DFT results

Zr7RhCdIn (space group P4/mmm, #123)
functional: PBEsol
density: 7.85 g/cm³
energy above competing phases: 31 meV/atom
states at Fermi level: 0.84 per eV per atom